DFT results

VZr2Ta2N5 in P-6m2 by PBEsol+DMFT => largest lasting moment of a d shell in the paramagnet 0.127 μB, largest instantaneous moment of a d shell 1.698 μB, mass enhancement of the quasiparticles 1.039
Sc2NS in P63/mmc by PBEsol => elastic constant C33 306.2 GPa, elastic constant C44 122.5 GPa, Poisson's ratio (Hill average) 0.206, longitudinal speed of sound in a polycrystal 8.605 km/s, transverse speed of sound in a polycrystal 5.236 km/s, elastic Debye temperature 715.5 K